| Compound | Space group | System | Functional | Remark | Lowest stable charge [e] |
|---|---|---|---|---|---|
| zinc-blende Ge0.5Si0.5 | - | niobium on the silicon site | HSE06 hybrid DFT | - | -1 |
| zirconia | Pca2_1, no. 29 | argon interstitial defect | DD-RSH-CAM | the carriers may be the host's own; a lower state may be missing; a further charge may be stable; this method missed its lab check | -2 |
| 2H-molybdenum diselenide | P6_3/mmc, no. 194 | zirconium on the molybdenum site | DD-RSH-CAM | - | -2 |
| B1 magnesium oxide | - | fluorine interstitial defect | DD-RSH-CAM | a lower state may be missing; a further charge may be stable; this method missed its lab check | -1 |
| α-silicon nitride | - | iron interstitial defect | HSE06 hybrid DFT | a lower state may be missing; a charge may not be stable; a further charge may be stable; the carriers may be the host's own; this method missed its lab check | -4 |
| ordered Hf0.5Zr0.5O2 | P-1, no. 2 | iron interstitial defect, ordered alloy | HSE06 hybrid DFT | a lower state may be missing; this method missed its lab check | -1 |
| rutile titanium dioxide | - | cobalt interstitial defect | DD-RSH-CAM | a lower state may be missing; a further charge may be stable; this method missed its lab check | 0.00 |
| ordered Ge0.25Si0.75 | P-4m2, no. 115 | carbon interstitial defect, ordered alloy | DD-RSH-CAM | a lower state may be missing; a charge may not be stable; this method missed its lab check | -1 |